Formula, System, Method, Remark, Result
the reaction hfac* → CF3CCHC(CF3)O* + O* on Al/Cu-terminated θ-CuAl2(101), hfac: hexafluoroacetylacetonate, optB88-vdW//rev-vdW-DF2, the same calculation in rev-vdW-DF2 missed its lab check; the surface itself rearranges; further bonds break past the saddle, barrier height from the adsorbed reactant to the transition state 0.36 eV
elementary step CH₃OH* → CH₂OH* + H* on PF₃-covered Ir(111) with 2.9 preadsorbed PF₃ per nm², slab cell with a surface area of 1.03 nm², rev-vdW-DF2, this method missed its lab check on clean surfaces' barriers, "barrier height from the adsorbed reactant to the transition state 0.76 eV; reverse reaction barrier with respect to separately adsorbed products 0.94 eV; E_TS(covered) − E_TS(clean), both relative to the gas phase -0.02 eV"
elementary step CH₃CH₂I* → CH₃CHI* + H* on CH₂CHCH₂-covered Rh(111) with 3.0 preadsorbed CH₂CHCH₂ per nm², slab cell with a surface area of 1.01 nm², optB88-vdW//rev-vdW-DF2, "the same calculation in rev-vdW-DF2 missed its lab check on clean surfaces' barriers; the barrier may be too high, as the path starts above the reactants' lowest state", barrier height from the adsorbed reactant to the transition state 1.06 eV
the reaction H2O* → OH* + H* on Mo(110) precovered with 1.8 CH2CHCHCH2 per nm², 1.12 nm² cell, r2SCAN+rVV10//rev-vdW-DF2, the same calculation in rev-vdW-DF2 missed its lab check on clean surfaces' barriers; the layer has a lower arrangement that the search missed, "barrier height from the adsorbed reactant to the transition state 0.34 eV; reverse reaction barrier with respect to separately adsorbed products 2.09 eV; E_TS(covered) − E_TS(clean), both relative to the gas phase 0.04 eV"
fragmentation of surface-bound Ru(cyclo[C(CHCH₃)CHCHCHCHCH])(chd) into Ru(chd) and cyclo[C(CHCH₃)CHCHCHCHCH] adsorbates on ruthenium (0001), "chd: 1,3-cyclohexadiene", rev-vdW-DF2, "this method missed its lab check; an adsorbate's ring lies on the surface, and has nearly left its metal; the barrier may be too low, as DFT didn't follow the whole path", barrier height from the adsorbed reactant to the transition state 0.38 eV
reaction AlH3(N(CH3)3)* → AlH3* + N(CH3)3* on Al-terminated RuAl(100) precovered with 1.9 dmbd per nm², "1.61 nm² cell, dmbd: 2,3-dimethylbutadiene", rev-vdW-DF2, "this method missed its lab check on clean surfaces' barriers; only an estimate, as no saddle converged", barrier height from the adsorbed reactant to the transition state 1.05 eV; apparent activation energy relative to the gas-phase reactant -0.99 eV
the reaction SiH2SiH2* → 2 SiH2* on Si-terminated Mo3Si(110) precovered with 5.9 O per nm², 1.35 nm² cell, r2SCAN+rVV10//rev-vdW-DF2, "the same calculation in rev-vdW-DF2 missed its lab check on clean surfaces' barriers; an adsorbate has partly split; the saddle has no imaginary mode on a rigid slab; the layer rearranges into a higher form than its reference, and a lower one may exist", barrier height from the adsorbed reactant to the transition state 0.40 eV
SiH₃Cl* → SiH₃* + Cl* on Si-terminated C54-TiSi₂(111) with preadsorbed C₆H₆ at 1.7 nm⁻², slab cell with a surface area of 1.82 nm², RPBE//rev-vdW-DF2, "a pose with a barely broken bond is lower; an adsorbed state may be short-lived; only an estimate, as no saddle converged; the reactant is unbound in this method, so this means little", barrier height from the adsorbed reactant to the transition state 0.19 eV
the reaction Hf(MeCp)2(NH2)* → Hf(MeCp)2(NH)* + H* on Hf/N-terminated HfN(100), -, rev-vdW-DF2, this method missed its lab check, barrier height from the adsorbed reactant to the transition state 1.29 eV
reaction NiCp2* → Ni(cyclo[CCHCHCHCH])(Cp)* + H* on Ni/Si-terminated NiSi(111) precovered with 7.8 Ni per nm², slab cell with a surface area of 1.54 nm², optB88-vdW//rev-vdW-DF2, "the same calculation in rev-vdW-DF2 missed its lab check on clean surfaces' barriers; an adsorbate's ring lies on the surface, and has nearly left its metal; the barrier may be far too high, as the path may not begin at the reactant's lowest pose", barrier height from the adsorbed reactant to the transition state 1.29 eV
reaction dmap* → CH3N(CH3)CH2C(CH3)O* + H* on Al/Ni-terminated NiAl(110) precovered with 2.4 dmap per nm², "1.64 nm² cell, dmap: 1-dimethylamino-2-propoxide", optB88-vdW//rev-vdW-DF2, "the same calculation in rev-vdW-DF2 missed its lab check on clean surfaces' barriers; the layer rearranges into a higher form than its reference, and a lower one may exist; the layer has a lower arrangement that the search missed", barrier height from the adsorbed reactant to the transition state 1.09 eV
reaction SiH3CH3* → SiH2CH3* + H* on Si-terminated CoSi2(111) precovered with 2.7 Me-amd per nm², "1.49 nm² cell, Me-amd: N,N'-dimethylacetamidinate", r2SCAN+rVV10//rev-vdW-DF2, "the same calculation in rev-vdW-DF2 missed its lab check on clean surfaces' barriers; the layer rearranges into a lower form than its reference; the layer has a lower arrangement that the search missed; counts from the reactant's rearranged layer; the top may be too high, as its layer is in a higher form than the reactant's", barrier height from the adsorbed reactant to the transition state 0.62 eV
the reaction AlCpCl* → Al(Cp)* + Cl* on Al-terminated Ni2Al3(10-11), -, rev-vdW-DF2, this method missed its lab check; the saddle has no imaginary mode on a rigid slab; the saddle is mainly another motion than the bond's breaking, barrier height from the adsorbed reactant to the transition state 0.18 eV
the reaction Sc(acac)3* → Sc(acac)2* + acac* on Al/Sc-terminated Al3Sc(111) precovered with 6.9 H per nm², "2.03 nm² cell, acac: acetylacetonate", optB88-vdW//rev-vdW-DF2, the same calculation in rev-vdW-DF2 missed its lab check on clean surfaces' barriers; the search may have missed a lower arrangement of the layer; DFT didn't follow the whole path, "barrier height from the adsorbed reactant to the transition state 1.19 eV; apparent activation energy relative to the gas-phase reactant -1.34 eV; E_TS(covered) − E_TS(clean), both relative to the gas phase 1.23 eV"
Al(CH₃)ClI(ads) → Al(CH₃)I(ads) + Cl(ads) on Al/Cu-terminated η2-CuAl(001) in the b < c < a axis setting, -, optB88-vdW//rev-vdW-DF2, the same calculation in rev-vdW-DF2 missed its lab check, barrier height from the adsorbed reactant to the transition state 0.34 eV; apparent activation energy relative to the gas-phase reactant -1.87 eV
WCl* → W* + Cl* on Si-terminated tetragonal WSi₂(112) with 12.1 Si/nm² precoverage, slab cell with a surface area of 1.24 nm², optB88-vdW//rev-vdW-DF2, the same calculation in rev-vdW-DF2 missed its lab check on clean surfaces' barriers; the surface itself rearranges, "barrier height from the adsorbed reactant to the transition state 0.47 eV; E_TS(covered) − E_TS(clean), both relative to the gas phase -0.62 eV"
reaction Rh(CH2CHCH)* → Rh* + CH2CHCH* on Al/Rh-terminated RhAl(110) precovered with 11.9 Al per nm², slab cell with a surface area of 1.01 nm², RPBE//rev-vdW-DF2, the saddle has no imaginary mode on a rigid slab; the surface itself rearranges, barrier height from the adsorbed reactant to the transition state 0.34 eV; reverse reaction barrier with respect to separately adsorbed products 1.03 eV
"Al–I bond cleavage in surface-bound Al(CH₃CH(CH₂)CH₃)3I, giving adsorbed Al(CH₃CH(CH₂)CH₃)3 and adsorbed I, on Al-terminated D023 ZrAl₃(110)", -, optB88-vdW//rev-vdW-DF2, the same calculation in rev-vdW-DF2 missed its lab check; an adsorbate has partly split; a reactant or product has no intact minimum, barrier height from the adsorbed reactant to the transition state 0.53 eV